DFT results

Within r2SCAN, GaIr₃Sc₃Ge₂ (space group #189) is found to have a K0 of 172 GPa.